Computed values

## Cu (copper) in No. 225, adsorbed Se* on the (111) facet, 12.4 Å terraces separated by type-A steps on unreconstructed (557), one step-bound Se for every 7.6 Å of step, each with 2 step-edge, 2 step-bottom and 1 terrace Cu neighbors
GGA-PBEsol results
vertical position with respect to the bulk-terminated step edge (positive upward): -0.03 Å
lateral position relative to the bulk-terminated step edge (lower-terrace side positive): 1.97 Å
shortest selenium-copper distance: 2.41 Å

## Ru (ruthenium metal) in No. 194, adsorbed N* on the (0001) facet, dense-packed B step with triangular microfacets, non-reconstructed (01-19) vicinal with an A-B-A-B step sequence and 10.5 Å mean step spacing, hcp-site N* at the step, bound to 1 Ru_edge and 2 Ru_terrace, one every 8.1 Å of step
GGA-PBEsol results
vertical position with respect to the bulk-terminated step edge (positive upward): 0.96 Å
lateral position relative to the bulk-terminated step edge (lower-terrace side positive): -1.54 Å
shortest nitrogen-ruthenium distance: 1.89 Å